{"formula": "PdCuGaO4", "sg": "Imma", "case": "neutral Pd vacancy, 28-atom cell, from the pure elements", "xc": "DFT (r2SCAN)", "remark": "doubtful", "formation energy [eV]": 1.9}
{"formula": "pseudo-hollandite TlCr5S8", "case": "neutral V_S (site 1 of 4), 28-atom simulation cell, with respect to the elemental phases", "xc": "DFT (r2SCAN)", "remark": "not the ground state", "formation energy [eV]": 3.2}
{"formula": "ordered Sn0.5Ge0.5", "sg": "P-1", "case": "neutral V_Ge (site 2 of 3), supercell of 24 atoms, under germanium-rich conditions", "xc": "hybrid DFT (HSE06)", "remark": "doubtful: it includes the strain energy of another functional's geometry", "formation energy [eV]": 2.0}
{"formula": "ScTi5Co6", "sg": "Immm", "case": "neutral V_Ti (site 1 of 3), 24-atom simulation cell, with respect to the elemental phases", "xc": "DFT (PBEsol)", "formation energy [eV]": 1.8}
{"formula": "Ta4IrC2", "sg": "P21/m", "case": "neutral Ta vacancy (3-fold site), 28-atom cell, from the pure elements", "xc": "PET-OMat-S (machine-learned potential)", "formation energy [eV]": 3.5}
{"formula": "NaRaIrH6", "sg": "F-43m", "case": "neutral Ra vacancy, 36-atom cell, from the pure elements", "xc": "DFT (r2SCAN)", "formation energy [eV]": 8.4}
{"formula": "ordered GaP0.625As0.375", "sg": "P1", "case": "neutral V_Ga (site 1 of 8), 32-atom simulation cell, with respect to the elemental phases", "xc": "TM", "remark": "doubtful: it includes the strain energy of another functional's geometry", "formation energy [eV]": 4.1}
{"formula": "Y2ZnMnO6", "sg": "C2/m", "case": "neutral Zn vacancy, 40-atom cell, from the pure elements", "xc": "r2SCAN+rVV10", "formation energy [eV]": 5.7}
{"formula": "ordered Hf0.5Ti0.5N", "sg": "P6_3/mmc", "case": "neutral V_Ti, 32-atom simulation cell, with respect to the elemental phases", "xc": "MS1", "remark": "doubtful: it includes the strain energy of another functional's geometry", "formation energy [eV]": 3.5}
{"formula": "LaTiGe3", "sg": "P6_3/mmc", "case": "neutral V_La, 30-atom simulation cell, with respect to the elemental phases", "xc": "DFT (PBEsol)", "formation energy [eV]": 4.7}
{"formula": "ordered W0.5Mo0.5S0.5Se1.5", "sg": "P-6m2", "case": "neutral Se_W (next to 6 S), 36-atom simulation cell, with respect to the elemental phases", "xc": "TM", "remark": "doubtful: it includes the strain energy of another functional's geometry", "formation energy [eV]": 5.1}
{"formula": "NbW4Mo5", "sg": "P4/mmm", "case": "neutral Mo_Nb, 40-atom simulation cell, with respect to the elemental phases", "xc": "r2SCAN+SOC", "remark": "doubtful: it includes the strain energy of another functional's geometry", "formation energy [eV]": 0.4}
{"formula": "Ir3Rh", "sg": "P4/mmm", "case": "neutral V_Ir (next to 8 Ir and 4 Rh), supercell of 32 atoms, under iridium-rich conditions", "xc": "SevenNet-0 (machine-learned potential)", "formation energy [eV]": 1.4}
{"formula": "InAl5N5P", "sg": "P3m1", "case": "neutral P-on-Al antisite (site 5 of 5), 48-atom cell, from the pure elements", "xc": "DFT (r2SCAN)", "formation energy [eV]": 5.3}
{"formula": "Ag2In2GeO6", "sg": "C2/m", "case": "neutral V_In, 33-atom simulation cell, with respect to the elemental phases", "xc": "MACE-MPA-0 (machine-learned potential)", "formation energy [eV]": 6.1}
{"formula": "YScN2", "sg": "R3m", "case": "neutral Sc vacancy (site 2 of 4), 48-atom cell, from the pure elements", "xc": "DFT-LDA", "remark": "doubtful: it includes the strain energy of another functional's geometry", "formation energy [eV]": 9.8}
{"formula": "VCo6Ge", "sg": "P4/mmm", "case": "neutral V vacancy, 32-atom cell, from the pure elements", "xc": "DFT (r2SCAN)", "remark": "doubtful", "formation energy [eV]": 2.1}
{"formula": "Cd4S3Se", "sg": "P-4m2", "case": "neutral Se vacancy, 32-atom cell, from the pure elements", "xc": "r2SCAN+D4", "formation energy [eV]": 3.1}
{"formula": "CaIrCoSi2", "sg": "I-4m2", "case": "neutral Ca-on-Ir antisite, 25-atom cell, from the pure elements", "xc": "hybrid DFT (HSE06)", "remark": "doubtful: it includes the strain energy of another functional's geometry", "formation energy [eV]": 5.6}
{"formula": "filled skutterudite ThFe4P12", "case": "neutral Th_Fe, 34-atom simulation cell, with respect to the elemental phases", "xc": "hybrid DFT (HSE06)", "remark": "doubtful: it includes the strain energy of another functional's geometry", "formation energy [eV]": 6.5}
{"formula": "Pd5In", "sg": "R32", "case": "neutral V_In, supercell of 24 atoms, under palladium-rich conditions", "xc": "hybrid DFT (HSE06)", "remark": "doubtful: it includes the strain energy of another functional's geometry", "formation energy [eV]": 1.5}
{"formula": "SrCa3Mg4", "sg": "P4/mmm", "case": "neutral Sr-on-Mg antisite, 32-atom cell, from the pure elements", "xc": "PET-MAD-S 1.6 (machine-learned potential)", "formation energy [eV]": 0.7}
{"formula": "rubidium monouranate", "sg": "I4/mmm", "case": "neutral V_U, 35-atom simulation cell, with respect to the elemental phases", "xc": "MACE-MPA-0 (machine-learned potential)", "formation energy [eV]": 19.6}
{"formula": "TiPt4S4Se6", "sg": "P3m1", "case": "neutral Pt-on-Se antisite (site 3 of 6), 45-atom cell, from the pure elements", "xc": "HSE06+D3(BJ)", "remark": "doubtful: it includes the strain energy of another functional's geometry", "formation energy [eV]": 1.2}
{"formula": "Sr5BiAs2", "sg": "I4/mcm", "case": "neutral V_Sr (4-fold site), 32-atom simulation cell, with respect to the elemental phases", "xc": "optB88-vdW", "remark": "doubtful: it includes the strain energy of another functional's geometry", "formation energy [eV]": 1.5}
{"formula": "MnPd7", "sg": "Fm-3m", "case": "neutral H interstitial, 32-atom cell, Pd-rich", "xc": "PET-OMat-S (machine-learned potential)", "remark": "not the ground state", "formation energy [eV]": -0.1}
{"formula": "Ga6NPAs4", "sg": "Cm", "case": "neutral As-on-Ga antisite (site 4 of 6), 36-atom cell, from the pure elements", "xc": "hybrid DFT (HSE06)", "remark": "doubtful: it includes the strain energy of another functional's geometry", "formation energy [eV]": 1.6}
{"formula": "ordered PbSn4Se2.5Te2.5", "sg": "P1", "case": "neutral V_Pb (next to 5 Se and 1 Te), 40-atom simulation cell, with respect to the elemental phases", "xc": "hybrid DFT (HSE06)", "remark": "doubtful: it includes the strain energy of another functional's geometry", "formation energy [eV]": 1.2}
{"formula": "Sc6NbO12", "sg": "R-3", "case": "neutral Nb-on-Sc antisite, 38-atom cell, from the pure elements", "xc": "WC", "remark": "doubtful: it includes the strain energy of another functional's geometry", "formation energy [eV]": -2.4}
{"formula": "ZrNiCuZn", "sg": "F-43m", "case": "neutral V_Ni, 32-atom simulation cell, with respect to the elemental phases", "xc": "MACE-MPA-0 (machine-learned potential)", "formation energy [eV]": 1.0}
{"formula": "Mo2Ir3Rh3", "sg": "P-6m2", "case": "neutral V_Mo (site 2 of 2), 24-atom simulation cell, with respect to the elemental phases", "xc": "DFT (r2SCAN)", "formation energy [eV]": 2.5}
{"formula": "MgGaSnN3", "sg": "Cc", "case": "neutral Mg_Sn, 36-atom simulation cell, with respect to the elemental phases", "xc": "r2SCAN+rVV10", "remark": "doubtful: it includes the strain energy of another functional's geometry", "formation energy [eV]": 1.9}